NaGeN (P63mc) by HSE06 → calculated direct band gap 3.01 eV, calculated band gap in the presence of spin-orbit coupling 2.66 eV
RbBS2 (R-3c) by r2SCAN+rVV10 → formation energy from the elements -1.0 eV/atom